The (112̄0) face of trigonal cadmium metaarsenate in No. 162 (film thickness 4.9 Å) was studied in DFT (PBEsol), where its ⟨dNN⟩ equals 1.806 Å, its distance between the top and bottom atomic planes of the slab equals 4.283 Å and its shortest interatomic distance d_min equals 1.691 Å.
The (010) face of monoclinic lanthanum borate (film thickness 5.1 Å) was studied in DFT (PBE), where its ⟨dNN⟩ equals 1.567 Å, its distance between the top and bottom atomic planes of the slab equals 4.626 Å and its shortest interatomic distance d_min equals 1.349 Å.